Calculated properties

compound  space group  case  functional  remark  ⁷³Ge principal hyperfine coupling constant of smallest magnitude [MHz]  ⁷³Ge hyperfine principal value A2 (ordered by magnitude) [MHz]  germanium-73 hyperfine interaction along the principal axis of strongest coupling [MHz]
diamond-cubic Ge  Fd-3m  Bi on Ge's site next to a vacancy of Ge, at the measured lattice, charge -2, spin 1/2, about Cs symmetry, nucleus: Ge with 3 Ge at 2.47 to 2.52 Å, with the most spin, mean of 2 alike  HSE06  probably depends on the cell's size; sensitive to the k-mesh; the isotropic part lacks core polarization  -129  -130  -151
beta-Si3N4  P6_3/m, hexagonal  (B_Si–Ge_Si) defect complex, charge 0, spin 1/2, about Cs symmetry, nucleus: Ge with 4 N at 1.81 to 1.89 Å, part of the defect, 1.89 Å from the atom with the most spin  HSE06  the isotropic part lacks core polarization  14.1  14.3  16.0
rutile GeO2  P4_2/mnm, tetragonal  point defect Cu_Ge, charge 0, spin 3/2, about Cs symmetry, nucleus: Ge with 6 O at 1.82 to 1.97 Å, 2.95 Å from the atom with the most spin  HSE06  the isotropic part lacks core polarization  4.04  4.32  4.44
wurtzite AlN  P63mc  Ge on Al's site next to Hf on Al's site, charge -1, spin 1/2, about Cs symmetry, nucleus: Ge with 3 N at 1.99 to 2.00 Å and 1 Hf at 2.59 Å, part of the defect, 2.59 Å from the atom with the most spin  HSE06  the isotropic part lacks core polarization  62.9  78.3  82.7